Calculated properties

- TiN (Fm-3m, cubic), surface step with line direction [010] on the (100) plane, unreconstructed, monatomic step, from vicinal (201), terrace width 4.2 Å: r2SCAN+rVV10 on rescaled PBEsol geometries (remark: rough, as it depends on the slab's thickness; such dipoles came out smaller than the few measured ones) step dipole moment per repeat unit (positive when it reduces the work function) -0.035 D